Computed values

- SnSi₃ (tin silicide) (space group Pmn2₁), (100) slab, 8.1 Å film with H-terminated surfaces: PET-OMAD-S (machine-learned potential) excess energy per unit surface area vs. the bulk and free H₂ molecules 0.177 J m⁻²
- (110) 3C-carborundum surface (space group F4̄3m), 9.3 Å film with H-terminated surfaces: DFT (PBE) excess energy per unit surface area vs. the bulk and free H₂ molecules -0.092 J m⁻²
- SnSi2Ge3 (space group I-4m2), (100) surface, 4.1 Å film, hydrogen-capped: DFT (PBE) (remark: doubtful: it includes the strain energy of another functional's geometry) excess energy per unit surface area vs. the bulk and free H₂ molecules 0.269 J m⁻²
- (100) Si₃GeSn₂ surface (space group Imm2), 8.2 Å film with H-terminated surfaces: DFT (PBEsol) excess energy per unit surface area vs. the bulk and free H₂ molecules 0.187 J m⁻²
- Sn2GeSi (space group P3m1), (11-20) surface, 8.4 Å film, hydrogen-capped: PET-OMAD-S (machine-learned potential) excess energy per unit surface area vs. the bulk and free H₂ molecules 0.163 J m⁻²
- (010) SiSn surface (space group Imm2), 7.4 Å film with H-terminated surfaces: r2SCAN meta-GGA excess energy per unit surface area vs. the bulk and free H₂ molecules 0.225 J m⁻²
- diamond cubic Si (space group Fd-3m), (001) surface, 6.8 Å film, hydrogen-capped: r2SCAN meta-GGA excess energy per unit surface area vs. the bulk and free H₂ molecules 0.511 J m⁻²
- (100) Ge₄Si surface (space group C2/m), 11.4 Å film with H-terminated surfaces: SevenNet-0 (machine-learned potential) excess energy per unit surface area vs. the bulk and free H₂ molecules 0.251 J m⁻²